Calculated properties

## InLiO (C2/m), at 8 GPa
PBEsol results
density of states within about 0.4 eV of the Fermi level: 0.136 states/eV per atom